Simulation summary

| formula | symmetry | method | result |
|---|---|---|---|
| La2AuP2O | C2/m, no. 12 | r²SCAN | phosphorus 3p occupation number per atom 3.8; occupied P 3p band center relative to the Fermi level -3.32 eV; oxygen 2p occupation number per atom 4.7; occupied O 2p band center relative to the Fermi level -4.49 eV |
| Zr3CSb | Cmcm, no. 63 | r²SCAN | zirconium 4d occupation number per atom 3.1; occupied Zr 4d band center relative to the Fermi level -2.25 eV; carbon 2p occupation number per atom 3.3; occupied C 2p band center relative to the Fermi level -3.13 eV; antimony 5s occupation number per atom 1.5; occupied Sb 5s band center relative to the Fermi level -10.26 eV |
| Hf2TiNi4As4 | Pm | r²SCAN | arsenic 4s occupation number per atom 1.5; occupied As 4s band center relative to the Fermi level -12.41 eV; arsenic 4p occupation number per atom 3.8; occupied As 4p band center relative to the Fermi level -4.61 eV |
| Ba3MgSb2O9 | P-3m1, no. 164 | r²SCAN | barium 5p occupation number per atom 5.9; occupied Ba 5p band centre relative to the VBM -10.17 eV; antimony 5s occupation number per atom 0.7; occupied Sb 5s band centre relative to the VBM -7.96 eV; antimony 5p occupation number per atom 1.1; occupied Sb 5p band centre relative to the VBM -4.49 eV |